DFT results

Re2La2I (P63/mmc, #194) by r²SCAN => phonon-limited resistivity at 300 K 85.0 μΩ cm
Re3N (P-6m2, #187) by GGA-PBEsol => phonon-limited resistivity at 300 K 13.2 μΩ cm
Au2SrKSb2 (P-3m1, #164) by GGA-PBEsol => phonon-limited resistivity at 300 K 20.4 μΩ cm
AuCu3-type Pb3La by r²SCAN => phonon-limited resistivity at 300 K 23.7 μΩ cm
AuLi3 (Fm-3m, #225) by GGA-PBEsol => phonon-limited resistivity at 300 K 23.1 μΩ cm
RuZrSb (F-43m, #216) by GGA-PBEsol => phonon-limited resistivity at 300 K 55.8 μΩ cm
ScMgRh2 (Fm-3m) by r²SCAN => phonon-limited resistivity at 300 K 4.7 μΩ cm
Hg2Ti4ON (P-3m1, #164) by GGA-PBEsol => phonon-limited resistivity at 300 K 23.9 μΩ cm
LuScMg3Cd3 (Pmm2) by r²SCAN => phonon-limited resistivity at 300 K 12.0 μΩ cm
CuSrSb (P-6m2, #187) by r²SCAN => phonon-limited resistivity at 300 K 62.5 μΩ cm
BeCuScP2 (P3m1, #156) by GGA-PBEsol => phonon-limited resistivity at 300 K 49.8 μΩ cm
Sc3AsS2 (Immm) by r²SCAN => phonon-limited resistivity at 300 K 23.2 μΩ cm